Calculated properties

Formula, Symmetry, Case, Theory, Result
cobaltous chloride, P-3m1, "atomically thin sheet, 1-layer", TPSS, net magnetic moment 1.0 μB per atom
aluminium, -, "(110) slab, thickness ~7 Å, Ag replacing the outermost Al atoms", PW91, work function 4.4 eV